Compound & Symmetry & System & Theory & Remark & Result \\
\hline
interstitial O$_{2}$ molecule in a-InGaZnO of composition In:Ga:Zn = 1:3:2 & - & at a site beside a void where it rests at charge 0 as a triplet O2 molecule, with O bonded to no metal, and O bonded to no metal & DFT-HSE06 & a learned potential made the glass; not checked against measurements, and a related check on crystals missed; one site in one model & effective correlation energy U_eff 0.32 eV \\
Ni(acac)2–NH$_{3}$–H$_{2}$ thermal ALD process for Ni on Ni(111) & - & doses: 10 Pa for 2 s then 100 Pa for 10 s then 100 Pa for 10 s, with 5 s purges, acac: acetylacetonate & a mean-field microkinetic model on r2SCAN+rVV10//rev-vdW-DF2 (worse than guessing on published processes) & this model missed its lab check; the model has no sink for the precursor's carbon, so any that stays limits growth; self-limited growth & net growth per cycle (GPC) of Ni at 200 °C 0.44 atoms/nm²; net growth per cycle (GPC) of Ni at 300 °C 1.6 atoms/nm²; net growth per cycle (GPC) of Ni at 400 °C 1.6 atoms/nm² \\
zinc-blende InP & F-43m & Se on P's site next to interstitial H, charge 0, atom: In with 1 H at 1.90 Å, 3 P at 2.54 Å and 1 Se at 3.13 Å, 1.9 Å from the defect & HSE06 ΔSCF on r2SCAN geometries & such values missed their lab check, which had only other elements; one k-point can split like atoms by about 0.3 eV & In 3d core-level binding energy shift from the defect-free crystal -0.31 eV \\
anatase (TiO$_{2}$) & - & Sn on the Ti site, net spin 1 μB at charge +1 and 0 μB at charge 0 & DFT-HSE06 & such energies were too low in their lab check & vertical emission energy for radiative electron capture at charge state +1 1.73 eV \\
P substituting for Si at the (211) twin boundary in C11b MoSi$_{2}$ & - & substituting on the most compressed Si site, one solute atom per 0.85 nm² & DFT-r2SCAN & not checked against measurements & segregation energy relative to a substitutional site in bulk MoSi$_{2}$ (negative = favorable segregation) -0.29 eV \\
AlN(10-10), with one NH2 on each top Al and one H on each top N & - & C atom (in C5H7O2, which has no bond to the surface; bonded to H and 2 C) of reacted acetylacetone (enol) (split into C5H7O2 (with no bond to the surface) and H (on N)), coverage 1.08 per nm² & HSE06 ΔSCF on r2SCAN+rVV10 geometries & not checked against measurements; other products may be lower & C 1s BE shift (ref. C bound to H and 2 C in Hacac vapor) -2.14 eV \\
3C-SiC (F-43m) containing 1.5×10²¹ cm⁻³ of substitutional Se_Si (3.12% of the Si sublattice) & - & periodic array of neutral dopants, at the undoped r2SCAN lattice, site symmetry -43m, no spin-orbit coupling & TASK on r2SCAN geometries & not checked against measurements; another form is close in energy, and other methods may prefer it; the mass is rough, as the band is strongly mixed & band velocity at E$_{F}$ normalised to the undoped value after correction for band folding by the dopant array 0.74 \\
monolayer PtS2 on a polar monolayer of α-In2Se3-type Al2Te3 & - & 2×2 on √3×√3 cells, rotated by 30°, the polar layer strained to fit, the polar layer's dipole towards PtS2, which lies on its fourfold side & r2SCAN+rVV10 & not checked against measurements; rough, as the gap is nearly or fully closed & valence band maximum relative to the vacuum above (at 0.40 of the way from Γ to K in the supercell's folded zone) -4.657 eV; fraction of the VBM probability density in layer 1 from the bottom 100 %; fraction of the VBM probability density in layer 2 from the bottom 0.00 %; conduction band minimum relative to the vacuum above (at 0.92 of the way from Γ to M in the supercell's folded zone) -4.640 eV; share of the CBM partial charge density in layer 1 from the bottom 2 %; share of the CBM partial charge density in layer 2 from the bottom 98 % \\
interstitial F at the coincidence interface of B20 CoSi(001) with TiN(001) & - & most stable site, one solute atom per 0.77 nm², matched at 4:9 surface cells, rotated by 0°, TiN strained by -2.4% and -2.4% & DFT-r2SCAN & an idealized interface, with no sites tried inside the TiN; r2SCAN probably overstates its magnetism; may not be fully relaxed; the host has moments that may be an artifact; the interface was relaxed in a higher electronic state & shortest F-Si distance from the solute 1.75 Å; shortest F-Ti distance from the solute 1.93 Å; shortest F-Co distance from the solute 2.03 Å; Bader charge of the fluorine solute -0.90 e; Hirshfeld magnetic moment on the F solute atom 0.02 μ_B; Voronoi volume of the F solute 10.9 Å³ \\
HfO$_{2}$ & Pca2$_{1}$ & O–O defect pair (O$_\text{i}$–O$_\text{i}$), charge -1, spin 1/2, about C1 symmetry, nucleus: O with 1 O at 2.01 Å and 3 Hf at 2.05 to 2.29 Å, part of the defect, 2.01 Å from the atom with the most spin & DFT-HSE06 & this charge is never the stable one; the electron may be partly the host's own & spin-up minus spin-down p occupation in the atom's PAW sphere 0.319 electrons \\
NiSi & Pnma & C-N pair (C off-centre on a vacant Ni site and N off-centre on a vacant Ni site), MnP type structure, 96-site supercell, 2.58 Å apart, on lattice sites 2.65 Å apart, sharing no host neighbours, C beside 3 Si and 1 Ni, N beside 3 Si & DFT-r2SCAN & - & shortest nitrogen-silicon distance 1.77 Å; displacement of N from the ideal lattice site 1.10 Å \\
m-ZrO$_{2}$ & - & Pb on the Zr site, net spin 1 μB at charge +1 and 0 μB at charge 0 & DD-r2SCAN & the host also self-traps holes; such values missed their lab check & vertical excitation energy from the VBM to the defect level, initial charge state +1 2.14 eV \\
A-La$_{2}$O$_{3}$ & - & Cu on the La site, charge +2, spin 1, about C1 symmetry, nucleus: La with 7 O at 2.33 to 2.78 Å, 2.78 Å from the atom with the most spin, mean of 2 alike & DD-PBE0 on HSE06 geometries & a lower, rearranged state exists & local spin population from Voronoi analysis -0.004 electrons \\
hydroxylated α-Al2O3(0001), with 15.3 bridging OH per nm² & - & loss peak (mostly the O-H stretch of hydrogen-bonded OH bonded to two Al) in the infrared difference spectrum (after less before, reacting groups only, field normal to the surface, 20 cm-1 line width) of the step O-SiMe3* + AlMe3 → O-AlMe2* + SiMe4 (earlier: SiMe3(NMe2) binds at O-H and loses NMe2 as HNMe2), 1.4 nm² cell & r2SCAN+rVV10 & such values missed their lab check in r2SCAN+rVV10; the product may have lower forms & ω$_{harm}$ 3861 1/cm \\
transition state of the gas-phase oxidative addition Rh(acac)(cod) + N2H4 → Rh(acac)(NH2)2(cod) & - & singlet path; acac: acetylacetonate, cod: 1,5-cyclooctadiene & ωB97X-D3(BJ) & spin-contaminated & absolute value of the imaginary frequency 648 1/cm; net Hirshfeld charge on the first reactant moiety 0.02 e; absolute value of the total spin population summed over the first reactant's atoms 0.36 \\
porous organosilicate glass (SiCOH) with two methyl groups to three Si (modelled as Si27C18O45H54) & - & reaction Si-CH3 + HBr → Si-Br + CH4 of one molecule with one Si-CH3 bond, at the bond with the lowest transition state found & rev-vdW-DF2 on r2SCAN+rVV10 geometries & barely checked against measurements; the glass is a bond-switching model; probably about 0.2 eV too low, to judge by coupled cluster on molecules & energy barrier relative to the most stable pre-reaction complex at the bond 1.69 eV \\
N_O defect near the interface between amorphous Al$_{2}$O$_{3}$ and the amorphous InGaZnO$_{4}$ beneath it & - & 2.6 Å into the amorphous Al2O3 from interface 2, at a site bonded to 2 Al & DFT-HSE06 & one site in one model; its depth differs with its charge & net spin moment, q = +1 0.00 μ_B; shortest bond length of the N atom, to O, charge state +1 1.570 Å; net atomic charge on the N atom from IAO population analysis, charge state +1 -0.70 e \\
an extra Zr atom in amorphous TaB2 & - & relaxed from the largest voids, mean over sites & DFT-r2SCAN & a learned potential made the glass & Bader charge of Zr at rest 1.51 e; Bader volume of Zr at its equilibrium site 11.9 Å³; Zr magnetic moment at the energy minimum 0 μ_B; nearest-neighbor distance of Zr in the relaxed structure 2.31 Å \\
gas-phase protolysis Pt(CH3)3Cp + CH3C(O)OH → Pt(CH3C(O)O)(CH3)2Cp + CH4 & - & - & ωB97X-D3(BJ) & - & entropy of reaction at 298 K and 1 bar -43.9 J/(mol K); reaction zero-point energy change ΔE$_{ZPE}$ -4.4 kJ mol⁻¹ \\
Co diffusion along the coincidence interface of Cu(111) with Ta-terminated trigonal Ta2N(0001) & - & matched at 13:9 surface cells, rotated by 13.9°, Ta2N strained by -1.2% and -1.2% & DFT-r2SCAN & this method missed its lab check; an idealized interface & Co–V pair migration energy along [$\bar{1}$01] (Cu sites) 1.40 eV; Co–V pair migration energy along [1$\bar{2}$1] (Cu sites) 1.40 eV \\
B1 MgO & - & Os on the Mg site, charge +1, spin 1/2, about D4h symmetry, nucleus: Os with 6 O at 2.07 to 2.14 Å, part of the defect and with the most spin & DFT-HSE06 & transition-metal guests' couplings missed their lab check; much of the isotropic part may be the PAW potential's error; the PAW potential made test molecules' isotropic parts too large; the orbital term is left out, and may be large; the isotropic part lacks core polarization; in a test radical the isotropic part was over 25% off the all-electron value & ¹⁸⁹Os isotropic hyperfine coupling constant -338 MHz \\
wurtzite BeO & - & H–Li defect pair (H$_\text{i}$–Li$_\text{Be}$), charge 0, Cs symmetry, local vibrational mode: the only one, mainly a stretch of O-H & DFT-r2SCAN & rough, as the stretch pulls hard on its neighbours & deuterium isotopic shift Δν in the harmonic approximation (D substituted for the defect H) -1027.7 1/cm; harmonic isotopic frequency ratio ω_H/ω$_{D}$ (D substituted for the H atom of the defect) 1.377; ¹⁶O → ¹⁸O isotope shift of the harmonic frequency for an O atom 0.96 Å from the defect H atom -10.9 1/cm \\
bare zinc-blende ZnS(110) & - & surface Zn atom (bonded to 3 S, and to O of the adsorbate; 0.3 Å below the adsorbate-free surface's top heavy atom) beside intact adsorbed EtOH, coverage 0.82 per nm² & r2SCAN ΔSCF on r2SCAN+rVV10 geometries & its lab check passed, but had no case like this; its calibration, in a metal, may not carry over & binding energy E$_{b}$ of the zinc 2p3/2 level with respect to the vacuum level of the surface without adsorbates (calibrated to one measured line) 1027.12 eV \\
TiAl3 & I4/mmm & D022 structure, in tension along [110], other stresses relaxed & DFT-r2SCAN & run without spin, though a magnetic state lies lower at the highest stress & lateral strain in the [001] direction at 1% elongation -0.2 %; lateral strain in the [001] direction at 2.5% elongation -0.5 %; lateral strain in the [001] direction at 5% elongation -1.1 %; lateral strain in the [001] direction at 7.5% elongation -1.6 %; lateral strain in the [001] direction at 10% elongation -2.2 %; lateral strain in the [001] direction at 12.5% elongation -3.0 % \\
InAs & F$\bar{4}$3m & Fe_In at the (111) intrinsic stacking fault, charge 0 & r2SCAN (VASP) & - & magnetic moment of Fe at the site nearest the fault plane 3.59 μ_B; magnetic moment of Fe far from the fault 3.59 μ_B \\
HfSiO4 & I41/amd & Ti on Hf's site next to a vacancy of Si, charge -1, spin 1/2, about C2v symmetry, nucleus: O with 1 O at 1.31 Å and 2 Hf at 2.14 to 2.81 Å, with the most spin, mean of 2 alike & DFT-HSE06 & the sign means little, as η is near 1 & quadrupolar coupling constant χ of oxygen-17 -13.9 MHz; η 0.90 \\
F-doped 2H-MoS$_{2}$ (P63/mmc) with 1% of S sites substituted (3.7×10²⁰ cm⁻³) & - & bulk layered crystal, periodic array of neutral dopants, at the undoped r2SCAN+rVV10 lattice, site symmetry m, no spin-orbit coupling & LAK on r2SCAN+rVV10 geometries & not checked against measurements; another form is close in energy, and other methods may prefer it & spin magnetic moment per dopant atom 1 μ_B; F magnetic moment 0.05 μ_B; magnetic moment μ$_{NN}$ on the neighbors of F 0.92 μ_B \\
an O vacancy near the interface of HfO2/SiO2 on Si(001) (model 2) & - & 4.6 Å into the amorphous HfO2 from interface 3, the second interface of SiO2 with HfO2, at a site bonded to 3 Hf & TASK & one site in one model; shallow levels aren't counted; a lower structure may be missing & equilibrium charge state for any Fermi level position in the Si gap 2 e \\
Ga on Al's site near the interface of amorphous Al2O3 on amorphous InGa3Zn2O8 & - & 1.8 Å into the amorphous Al2O3 from interface 1, at a site bonded to 4 O & DFT-HSE06 & one site in one model; shallow levels aren't counted & most stable charge state over the full E$_{F}$ range of the a-InGa$_{3}$Zn$_{2}$O$_{8}$ bandgap 0.00 e \\
amorphous 1:4:1 indium-gallium-zinc oxide & - & O atom (neighbours Ga at 1.83 Å (which has 5 O), Ga at 1.93 Å (6 O), Zn at 2.10 Å (4 O), Ga at 2.12 Å (5 O); 3.88 Å from the defect) at an O vacancy (charge +2; the missing O was bonded to 1 In, 1 Ga and 1 Zn; nearest metals Zn at 2.2 Å, In at 2.4 Å, Ga at 2.7 Å, Ga at 3.2 Å and Ga at 3.8 Å), 1 eV broadening, energy scale calibrated to ZnO's measured peak & r2SCAN with half a core hole & not checked against measurements; a learned potential made the glass & O K-edge XANES peak height (absolute cross section, peak 1 of 3) 1.15 Mb; O K-edge XAS peak cross-section (peak 2 of 3) 0.81 Mb; O K-edge XANES peak cross-section (peak 3 of 3) 0.90 Mb \\
complex of one oxygen vacancy and 2 fluorine atoms near the interface of orthorhombic-phase Hf$_{0.5}$Zr$_{0.5}$O$_{2}$(100) on amorphous SiO$_{2}$ & - & 1.9 Å into the amorphous SiO2 from interface 1 & DFT-r2SCAN & one site in one model; not checked against measurements & binding energy (positive if bound) relative to 2 separate atoms of interstitial F 5.9 Å into the amorphous SiO2 (Fermi level at mid-gap of orthorhombic Hf0.5Zr0.5O2) 4.56 eV; binding energy (positive if bound) relative to 2 separate atoms of interstitial F 5.9 Å into the amorphous SiO2 (Fermi level at the CBM of orthorhombic Hf0.5Zr0.5O2) 0.10 eV \\
gaseous SiBr2I2 & - & name: dibromodiiodosilane & G0W0@ωB97X-D3(BJ)//ωB97X-D3(BJ) & - & vertical ionization energy from occupied level 1 (counted from the HOMO, degenerate levels as one) 10.0 eV; vertical ionization energy from occupied level 2 (counted from the HOMO, degenerate levels as one) 10.3 eV; vertical ionization energy from occupied level 3 (counted from the HOMO, degenerate levels as one) 10.7 eV; vertical ionization energy from occupied level 4 (counted from the HOMO, degenerate levels as one) 11.1 eV; vertical ionization energy from occupied level 5 (counted from the HOMO, degenerate levels as one) 11.6 eV; vertical ionization energy from occupied level 6 (counted from the HOMO, degenerate levels as one) 13.2 eV \\